r2SCAN+rVV10 run on ErDySe2Br2 (space group Pmm2) (remark: 4f levels left out) finished: theoretical bandgap energy = 2.7 eV
r2SCAN run on BaBiO5As (space group P-1) finished: conduction-band effective mass at 23° to the b direction = 0.60 m_0, electron m* at 21° relative to the a axis = 0.79 m_0, electron effective mass in a direction tilted 21 degrees from the perpendicular to the ab plane = 3.9 m_0
r2SCAN run on La4Pd2Ag5 (space group P2/m) finished: theoretical bandgap energy = 0.0 eV
r2SCAN+rVV10 run on Sn2OF2 (space group C2/m) finished: average Bader volume per Sn atom = 23.2 Å³, average Bader volume per O atom = 14.9 Å³, average Bader volume per F atom = 14.4 Å³
r2SCAN run on Au2Cu5Pd2 (space group C2/m) finished: reflectivity for light of wavelength 450 nm = 57 %, reflectivity for light of wavelength 550 nm = 62 %, reflectivity for light of wavelength 633 nm = 65 %, reflectivity for light of wavelength 650 nm = 66 %
r2SCAN run on α-SrSiO3 finished: average partial charge on strontium by Bader partitioning = 1.67 e, average partial charge on silicon by Bader partitioning = 3.31 e, average partial charge on oxygen by Bader partitioning = -1.66 e
r2SCAN run on Sc4CP (space group C2/c) finished: ħω_p = 1.70 eV, root mean square (RMS) electron velocity on the Fermi surface = 1.94 ×10⁵ m/s, resistivity–mean free path product (ρλ) = 35.5 ×10⁻¹⁶ Ω m², ω_p,min = 1.26 eV, plasma frequency along the direction where it is highest = 1.93 eV, electrical resistivity times electron mean free path (ρ·λ) for transport along the best axis = 27.7 ×10⁻¹⁶ Ω m²
r2SCAN run on CsClO2 (space group Cmcm) finished: ∂E_g/∂p = -78.5 meV/GPa, theoretical volume deformation potential of the band gap a_V = 1.25 eV, theoretical rate of change of the minimum vertical gap with the natural logarithm of volume = 0.84 eV, bulk modulus under hydrostatic loading = 15.9 GPa